Simulation summary

Calculations on the neutral point defect O_i in La3MnGaS7 (P63) (24-atom host supercell, chemical potentials taken from the elemental phases) with LDA (remark: not the ground state; doubtful: it includes the strain energy of another functional's geometry) yield a ΔE_f of -1.3 eV.